DFT results

Crystal, Symmetry, System, Functional, Remark, Formation energy E_f [eV]
W2Ru3Co3, P-6m2, "neutral W vacancy (site 1 of 2), 24-atom cell, from the pure elements", PET-OMat-S (machine-learned potential), -, 3.33
Ti2RhPtGa2, P-6m2, "neutral Ti vacancy defect, vs. pure elements, 36 atoms/cell", MACE-MPA-0 (machine-learned potential), -, 2.07
ScRhZn4, F-43m, "neutral Rh on the Zn site, vs. pure elements, 24 atoms/cell", PBEsol, -, 0.59
Sc6Sn2N, Fm-3m, "neutral Sc interstitial, vs. pure elements, 36 atoms/cell", r²SCAN, -, 4.33
CaMg2Cu4, I4/mmm, "neutral Ca vacancy defect, vs. pure elements, 28 atoms/cell", rVV10, doubtful: it includes the strain energy of another functional's geometry, 2.58
InAl5As3Sb3, P3m1, "neutral Al on the Sb site (site 3 of 3), vs. pure elements, 36 atoms/cell", LDA, doubtful: it includes the strain energy of another functional's geometry, 2.42
PbCd2STe2, P3m1, "neutral Pb vacancy defect, vs. pure elements, 24 atoms/cell", r²SCAN, -, 2.23
InAl2As3, P1, "neutral In vacancy defect (site 2 of 2), vs. pure elements, 24 atoms/cell", PBEsol, -, 3.09
RhZn2Ga, P6_3/mmc, "neutral Zn on the Ga site, vs. pure elements, 32 atoms/cell", PBEsol, -, 0.48
V3Pd5, Cmmm, "neutral vanadium vacancy defect (next to 8 Pd and 4 V), 32-atom supercell, V-rich conditions", PBEsol, -, 2.02
Sr3Zn3Al, P-1, "neutral Zn vacancy defect (next to 2 Zn), vs. pure elements, 28 atoms/cell", PBEsol, -, 0.67
La4Cu2O, I4/mmm, "neutral La vacancy defect (next to 1 Cu and 1 O), vs. pure elements, 35 atoms/cell", HSE06, doubtful: it includes the strain energy of another functional's geometry, 1.95
ScPt3Al2, P63/mmc, "neutral Sc vacancy, 48-atom cell, from the pure elements", PBEsol, doubtful, 4.37
Ca2PtAu, Amm2, "neutral Ca vacancy defect (next to 3 Au and 4 Pt), vs. pure elements, 24 atoms/cell", PET-OMAD-S (machine-learned potential), -, 3.13
BeInAlSe4, I-4, "neutral Al on the Be site, vs. pure elements, 56 atoms/cell", PBEsol, doubtful, 0.49
Zr3TiSb2As2, P3m1, "neutral Ti on the Sb site (next to 3 Ti and 3 Zr), vs. pure elements, 32 atoms/cell", HSE06, doubtful: it includes the strain energy of another functional's geometry, 3.68